Calculated properties

crystal	space group	functional	remark	density of states within about 0.2 eV of the Fermi energy [states/eV per atom]	spin polarization near EF [%]
EuF2	Fm-3m, No. 225	PBEsol	doubtful	0.243	93.30